Computed values

InGa2AlO6 (R3), zinc replacing indium, on 1 of 4 sublattice sites
functional: PBE+D3
remark: doubtful: a missing or small moment may come from starting with too little spin, or none
total spin moment per cell: 0.000 Bohr magnetons
largest local magnetic moment (spin contribution): 0.000 Bohr magnetons

YScInN3 (P3m1), lead replacing indium, on 1 of 4 sublattice sites
functional: mBJ
total spin moment per cell: 0.959 Bohr magnetons
largest local magnetic moment (spin contribution): 0.213 Bohr magnetons

YAl5N6 (P3m1), lead replacing aluminum (site 2 of 5), on 1 of 15 sublattice sites
functional: PBEsol
total spin moment per cell: 0.995 Bohr magnetons
largest local magnetic moment (spin contribution): 0.174 Bohr magnetons

SnSi7 (R3m), indium replacing tin, on 1 of 4 sublattice sites
functional: LDA
remark: doubtful: the moment doesn't fit the electron count, so bands are partly filled on this k-mesh
total spin moment per cell: 0.541 Bohr magnetons
largest local magnetic moment (spin contribution): 0.097 Bohr magnetons

Sn2GeSi3N8 (Pm), Al substituting for Si (site 3 of 3), 1 in 6
functional: PBE+D3
remark: doubtful: the moment doesn't fit the electron count, so bands are partly filled on this k-mesh
total spin moment per cell: 0.776 Bohr magnetons
largest local magnetic moment (spin contribution): 0.165 Bohr magnetons

ZrSnS2Se2 (P3m1), arsenic replacing sulfur (site 1 of 2), 12.5% As substitution
functional: PBE0
remark: doubtful
total spin moment per cell: 0.499 Bohr magnetons
largest local magnetic moment (spin contribution): 0.096 Bohr magnetons

CrOBr (Pmmn), neutral Cr vacancy, 24-atom cell
functional: LDA
total spin moment per cell: 18 Bohr magnetons
largest local magnetic moment (spin contribution): 2.827 Bohr magnetons

EuGaAl2As (P3m1), mercury replacing aluminum (7-fold site), on 1 of 12 sublattice sites
functional: r2SCAN
total spin moment per cell: 41.63 Bohr magnetons
largest local magnetic moment (spin contribution): 6.786 Bohr magnetons